{"compound": "PbZn3SSe3", "space_group": "Pmm2", "method": "OFR2", "volume [Å³ per atom]": 25}
{"compound": "monoclinic Bi1 O4 Rb2 Sb1", "space_group": "C2, monoclinic", "system": "-3% [100] uniaxial strain", "method": "CHGNet 0.3.0+D3(BJ) (machine-learned potential)", "volume [Å³ per atom]": 20}
{"compound": "tetragonal Al1 Ru6 Ta2 Zn3", "space_group": "I4mm, tetragonal", "method": "GGA-PBEsol", "volume [Å³ per atom]": 14}
{"compound": "orthorhombic Cu1 P3 Si2", "space_group": "Imm2, orthorhombic", "system": "biaxially strained by -3% in the (100) plane", "method": "mBEEF", "volume [Å³ per atom]": 17}
{"compound": "tetragonal Na1 O8 Sb1 W2", "space_group": "I-4, tetragonal", "method": "GGA-PBEsol", "volume [Å³ per atom]": 13}
{"compound": "MgPb3Se3Te", "space_group": "R3m", "method": "r²SCAN", "volume [Å³ per atom]": 32}
{"compound": "tetragonal Ba1 N2 Zr1", "space_group": "P4/nmm, tetragonal", "method": "LDA", "volume [Å³ per atom]": 17}
{"compound": "tetragonal Cs1 Li1 Mn1 Te2", "space_group": "I-4m2, tetragonal", "system": "biaxially strained by -1.6% in the (001) plane", "method": "HSE", "remark": "not the ground state", "volume [Å³ per atom]": 33}